According to r2SCAN, Ti₆SnN [R3̄m] has a first-neighbor distance r(Ti–N) of 2.06 angstrom and a first-neighbor distance r(Ti–Sn) of 2.85 angstrom.
According to r2SCAN, LiCa₂CoN₂ [P4₂/mnm] has a first-neighbor distance r(Co–N) of 1.78 angstrom, a first-neighbor distance r(Li–N) of 1.92 angstrom and a first-neighbor distance r(Ca–N) of 2.50 angstrom.
At the r2SCAN level, Hf3Au2Zn4 [C2/m] shows a first-neighbor distance r(Zn–Zn) of 2.49 angstrom, a first-neighbor distance r(Au–Zn) of 2.59 angstrom and a first-neighbor distance r(Hf–Zn) of 2.88 angstrom.
At the r2SCAN level, Ba2AgPuO6 [C2/m] shows a first-neighbor distance r(Pu–O) of 2.01 angstrom, a first-neighbor distance r(Ag–O) of 2.37 angstrom and a first-neighbor distance r(Ba–O) of 2.68 angstrom.
According to r2SCAN+rVV10, Ba4AsOTe [Cmcm] has a first-neighbor distance r(Ba–O) of 2.59 angstrom, a first-neighbor distance r(Ba–As) of 3.21 angstrom and a first-neighbor distance r(Ba–Te) of 3.51 angstrom.
According to r2SCAN+rVV10, C₁₆H₁₄N₈S₂ [P2₁/c] has a first-neighbor distance r(C–H) of 1.08 angstrom, a first-neighbor distance r(N–N) of 1.29 angstrom, a first-neighbor distance r(C–N) of 1.33 angstrom, a first-neighbor distance r(C–C) of 1.38 angstrom and a first-neighbor distance r(C–S) of 1.73 angstrom.
According to r2SCAN+rVV10, Rb₃AgTe₂ [R3̄c] has a first-neighbor distance r(Ag–Te) of 2.62 angstrom and a first-neighbor distance r(Rb–Te) of 3.63 angstrom.
At the r2SCAN level, Sn₂OF₅ [C2/m] shows a first-neighbor distance r(Sn–F) of 1.95 angstrom and a first-neighbor distance r(Sn–O) of 2.04 angstrom.
According to r2SCAN+rVV10, TeAt [C2/m] has a first-neighbor distance r(Te–At) of 2.88 angstrom and a first-neighbor distance r(Te–Te) of 2.93 angstrom.
At the r2SCAN level, HfZr2Ga [P4/mmm] shows a first-neighbor distance r(Hf–Zr) of 3.06 angstrom and a first-neighbor distance r(Zr–Ga) of 3.06 angstrom.
According to r2SCAN, Pd₃Cu₂Au₂ [C2/m] has a first-neighbor distance r(Cu–Cu) of 2.65 angstrom, a first-neighbor distance r(Cu–Au) of 2.66 angstrom and a first-neighbor distance r(Pd–Cu) of 2.66 angstrom.
At the r2SCAN+rVV10 level, C12H12N2 [P-1] shows a first-neighbor distance r(H–N) of 1.03 angstrom, a first-neighbor distance r(C–H) of 1.08 angstrom, a first-neighbor distance r(C–N) of 1.33 angstrom and a first-neighbor distance r(C–C) of 1.38 angstrom.
At the r2SCAN level, LiPuO₃ [Pnma] shows a first-neighbor distance r(Li–O) of 1.95 angstrom and a first-neighbor distance r(Pu–O) of 2.05 angstrom.
According to r2SCAN+rVV10, KHoS2 [R-3m] has a first-neighbor distance r(Ho–S) of 2.74 angstrom and a first-neighbor distance r(K–S) of 3.16 angstrom.
At the r2SCAN level, Y3InO [I4/mmm] shows a first-neighbor distance r(Y–O) of 2.22 angstrom, a first-neighbor distance r(Y–Y) of 3.26 angstrom and a first-neighbor distance r(Y–In) of 3.27 angstrom.
According to r2SCAN, Hf2Au2Zn15 [R-3m] has a first-neighbor distance r(Zn–Zn) of 2.44 angstrom, a first-neighbor distance r(Au–Zn) of 2.62 angstrom and a first-neighbor distance r(Hf–Au) of 2.94 angstrom.
According to r2SCAN+rVV10, C₁₀H₁₁ClN₂O₂S [P1̄] has a first-neighbor distance r(H–N) of 1.03 angstrom, a first-neighbor distance r(C–H) of 1.08 angstrom, a first-neighbor distance r(C–O) of 1.22 angstrom, a first-neighbor distance r(C–N) of 1.34 angstrom, a first-neighbor distance r(C–C) of 1.39 angstrom and a first-neighbor distance r(C–S) of 1.68 angstrom.
At the r2SCAN level, Ni₃PdZn₄ [R3̄m] shows a first-neighbor distance r(Ni–Zn) of 2.44 angstrom and a first-neighbor distance r(Pd–Zn) of 2.54 angstrom.
At the r2SCAN level, Ca₂IrH₅ [I4mm] shows a first-neighbor distance r(Ir–H) of 1.67 angstrom and a first-neighbor distance r(Ca–H) of 2.52 angstrom.
According to r2SCAN, Ba₂RuIr₃O₁₂ [Cm] has a first-neighbor distance r(Ir–O) of 1.89 angstrom, a first-neighbor distance r(Ru–O) of 1.90 angstrom and a first-neighbor distance r(Ba–O) of 2.63 angstrom.
According to r2SCAN, Ta₁₄Ni [P4₂/mnm] has a first-neighbor distance r(Ta–Ta) of 2.62 angstrom and a first-neighbor distance r(Ta–Ni) of 2.63 angstrom.
According to r2SCAN+rVV10, CsK3Zn4Cl12 [R32] has a first-neighbor distance r(Zn–Cl) of 2.17 angstrom, a first-neighbor distance r(K–Cl) of 3.03 angstrom and a first-neighbor distance r(Cs–Cl) of 3.53 angstrom.
At the r2SCAN level, ScAuZn₂ [Fm3̄m] shows a first-neighbor distance r(Au–Zn) of 2.75 angstrom and a first-neighbor distance r(Sc–Zn) of 2.75 angstrom.
At the r2SCAN level, La2Ir4SnGe3 [P-4m2] shows a first-neighbor distance r(Ir–Ge) of 2.45 angstrom, a first-neighbor distance r(Ir–Sn) of 2.61 angstrom and a first-neighbor distance r(La–Ir) of 3.26 angstrom.
According to r2SCAN, Ti4RhIr [C2/m] has a first-neighbor distance r(Ti–Rh) of 2.67 angstrom and a first-neighbor distance r(Ti–Ir) of 2.68 angstrom.
At the r2SCAN level, MgHf2 [I4/mmm] shows a first-neighbor distance r(Hf–Hf) of 3.03 angstrom and a first-neighbor distance r(Mg–Mg) of 3.06 angstrom.
According to r2SCAN, Sc6Si2Se3S [C2/m] has a first-neighbor distance r(Sc–Si) of 2.61 angstrom, a first-neighbor distance r(Sc–S) of 2.66 angstrom and a first-neighbor distance r(Sc–Se) of 2.75 angstrom.
At the r2SCAN+rVV10 level, Rb₂TlCaBr₅ [P4/mmm] shows a first-neighbor distance r(Ca–Br) of 2.72 angstrom, a first-neighbor distance r(Tl–Br) of 3.15 angstrom and a first-neighbor distance r(Rb–Br) of 3.43 angstrom.
According to r2SCAN, LuOsPO [P4/nmm] has a first-neighbor distance r(Lu–O) of 2.22 angstrom and a first-neighbor distance r(Os–P) of 2.33 angstrom.
At the r2SCAN+rVV10 level, Ta₃VSe₈ [R3̄m] shows a first-neighbor distance r(V–Se) of 2.56 angstrom and a first-neighbor distance r(Ta–Se) of 2.58 angstrom.
At the r2SCAN level, ThIrGa [P6̄2m] shows a first-neighbor distance r(Ir–Ga) of 2.65 angstrom and a first-neighbor distance r(Th–Ir) of 2.98 angstrom.
According to r2SCAN, HfTi2Ni3PdAs4 [Pm] has a first-neighbor distance r(Ni–As) of 2.30 angstrom, a first-neighbor distance r(Pd–As) of 2.48 angstrom, a first-neighbor distance r(Ti–As) of 2.50 angstrom and a first-neighbor distance r(Hf–As) of 2.67 angstrom.